* Mo3Si (Pm-3n, #223), Ag dissolved, Δμ_i ≤ 0 and vacancy E_f ≥ 0 as the only bounds on the rich limits, no limits from other compounds: optB86b-vdW on r2SCAN geometries (remark: the same calculation in r2SCAN missed its lab check; this route is in doubt) equilibrium activation energy of diffusion by Mo vacancies, from its most stable site (Mo-rich) 5.56 eV, equilibrium activation energy of diffusion by Mo vacancies, from its most stable site (Si-rich) 3.53 eV